Calculated properties

polar orthorhombic hafnium oxide (Pca2₁, orthorhombic), (Ti_Hf–Hᵢ) defect complex, charge -2, spin 1/2, about C1 symmetry, nucleus: O with 2 Hf at 2.05 to 2.07 Å, 1 Ti at 2.08 Å and 1 H at 2.34 Å, 2.08 Å from the atom with the most spin / hybrid DFT (HSE06) (remark: the electron may be partly the host's own) / ¹⁷O isotropic hyperfine coupling constant 3.30 MHz / anisotropic ¹⁷O hyperfine coupling constant b (A∥ = a + 2b) -0.98 MHz / C_Q(¹⁷O) 1.50 MHz / η_EFG 0.59 / Voronoi spin population of the atom -0.002 electrons / l = 1 component of the spin population in the atom's PAW sphere -0.007 electrons